DFT results

B3LYP-D4/C-PCM gives transition state 1 in the aqueous-phase Al–P scission of the AlP model cluster Al(OH)$_2$(H$_2$O)-PH$_2$ by HBr (3 further explicit waters, etchant at 1 mol/L, its parts already together, a path on which the metal first binds the new group; at this point: H transfer) a Al-P distance (bond to the leaving group) of 2.380 Å and a magnitude of the imaginary frequency of 1133 cm-1.